DFT results

Compound	Symmetry	System	Functional	Remark	ΔE$_f$ [eV]
Cs$_2$AcLaS$_4$	P2/m	neutral La$_{\mathrm{Ac}}$ center, relative to the pure elements, supercell of 32 atoms	HSE06	doubtful: it includes the strain energy of another functional's geometry	-0.04
ordered Cd$_{0.8}$Zn$_{0.2}$S$_{0.8}$Te$_{0.2}$	Imm2	neutral V$_{\mathrm{S}}$ center (site 4 of 4), relative to the pure elements, supercell of 30 atoms	MACE-MPA-0+D3(BJ) (machine-learned potential)	-	3.00
Mg5In	Cmmm	neutral Mg vacancy (site 3 of 3), 36-atom cell, In-rich	HSE06	doubtful: it includes the strain energy of another functional's geometry	0.70
Hf$_3$Se$_2$	-	neutral V$_{\mathrm{Hf}}$ center (10-fold site) in a sheet, 20-atom simulation cell, Hf-rich chemical potentials	MACE-MPA-0 (machine-learned potential)	-	2.47
MnVP$_2$O$_8$F$_2$	P-1	neutral v$_{\mathrm{O}}$ center (site 2 of 4), relative to the pure elements, supercell of 28 atoms	HSE06	-	0.89
CdHg2Te3	P3m1	neutral Li interstitial, 36-atom cell, from the pure elements	MACE-MPA-0 (machine-learned potential)	-	-0.65
ScIrCoB$_2$	I-4m2	neutral V$_{\mathrm{Co}}$ center, relative to the pure elements, supercell of 25 atoms	r²SCAN	-	1.96
ordered PtS$_{0.8}$Se$_{1.2}$	P-3m1	neutral S$_{\mathrm{i}}$ center, relative to the pure elements, supercell of 45 atoms	BEEF-vdW	doubtful: it includes the strain energy of another functional's geometry	1.75
PtPdSi	P4/nmm	neutral V$_{\mathrm{Pd}}$ center, relative to the pure elements, supercell of 24 atoms	PBEsol	-	1.65
palladium selenite	-	neutral Pd$_{\mathrm{Se}}$ center in a sheet, relative to the pure elements, supercell of 40 atoms	AM05	doubtful: it includes the strain energy of another functional's geometry	2.17
V$_2$CS	R-3m	neutral v$_{\mathrm{S}}$ center, relative to the pure elements, supercell of 28 atoms	LDA	doubtful: it includes the strain energy of another functional's geometry	3.03
Sc3CoIn2	P4/mmm	neutral Co interstitial, 24-atom cell, from the pure elements	PBEsol	-	1.37
Ti$_2$TaB$_6$	P-31m	neutral V$_{\mathrm{B}}$ center, relative to the pure elements, supercell of 27 atoms	PBEsol	-	1.96
TiTaSb	I4/mmm	neutral Ta$_{\mathrm{Ti}}$ center, relative to the pure elements, supercell of 30 atoms	HSE06	doubtful: it includes the strain energy of another functional's geometry	0.97
ordered Mg$_{0.25}$Cd$_{0.5}$Zn$_{0.25}$Se	P-42m	neutral V$_{\mathrm{Se}}$ center, relative to the pure elements, supercell of 32 atoms	HSE06	doubtful: it includes the strain energy of another functional's geometry	3.13
NaPd$_3$Si$_2$	Imm2	neutral V$_{\mathrm{Si}}$ center (site 2 of 2), relative to the pure elements, supercell of 36 atoms	PBEsol	-	2.33
half-Heusler yttrium palladium bismuthide	-	neutral Y$_{\mathrm{Bi}}$ center, relative to the pure elements, supercell of 24 atoms	PBEsol	-	2.77
CsK3Au2Sb2	Pm	neutral Au-on-Cs antisite, 32-atom cell, from the pure elements	MACE-MPA-0+D3(BJ) (machine-learned potential)	-	1.30
Cs2TiSb2	Ibam	neutral Cs interstitial, 30-atom cell, from the pure elements	TM	doubtful: it includes the strain energy of another functional's geometry	-0.07
Ga$_3$Al$_4$P$_2$As$_5$	I-4m2	neutral V$_{\mathrm{Ga}}$ center (next to 2 As and 2 P), relative to the pure elements, supercell of 28 atoms	PBEsol	-	3.95
SrPdAg$_4$	F-43m	neutral V$_{\mathrm{Ag}}$ center, relative to the pure elements, supercell of 24 atoms	r2SCAN+rVV10	-	0.76
CaMg$_2$MnSe$_4$	Fmmm	neutral V$_{\mathrm{Ca}}$ center, relative to the pure elements, supercell of 32 atoms	r²SCAN	-	5.06
ScIn6GaN8	Pm	neutral In vacancy (site 5 of 6), 32-atom cell, from the pure elements	PBEsol	-	6.59
Au$_4$In$_{10}$Bi	P-1	neutral Bi$_{\mathrm{Au}}$ center (site 2 of 2), relative to the pure elements, supercell of 30 atoms	PBEsol	-	1.53
LaYGaAl	F-43m	neutral V$_{\mathrm{Y}}$ center, relative to the pure elements, supercell of 32 atoms	PET-OMat-S (machine-learned potential)	-	2.05
L21 NbNi$_2$Sn	-	neutral V$_{\mathrm{Ni}}$ center, relative to the pure elements, supercell of 32 atoms	SevenNet-l3i5 (machine-learned potential)	-	0.11
CaPt$_2$B$_2$C	I4/mmm	neutral V$_{\mathrm{B}}$ center, relative to the pure elements, supercell of 30 atoms	LDA	doubtful: it includes the strain energy of another functional's geometry	3.27
CdZn$_2$Se$_3$	I-4m2	neutral V$_{\mathrm{Zn}}$ center, relative to the pure elements, supercell of 30 atoms	optB86b-vdW	doubtful: it includes the strain energy of another functional's geometry	3.16
LaPdZnGe$_2$	I-4m2	neutral V$_{\mathrm{Ge}}$ center, relative to the pure elements, supercell of 25 atoms	r²SCAN	-	1.74
ordered Na$_{0.5}$Li$_{0.5}$TaS$_2$	P-3m1	neutral Li$_{\mathrm{Na}}$ center, relative to the pure elements, supercell of 72 atoms	PBEsol	-	-0.19
Ti$_5$Rh$_3$	P6$_3$/mcm	neutral V$_{\mathrm{Rh}}$ center, 32-atom simulation cell, Ti-rich chemical potentials	HSE06	doubtful: it includes the strain energy of another functional's geometry	1.45
Pt11Al5	P2/m	neutral Al vacancy (next to 2 Al and 10 Pt), 32-atom cell, Pt-rich	PET-OMAD-S (machine-learned potential)	-	0.38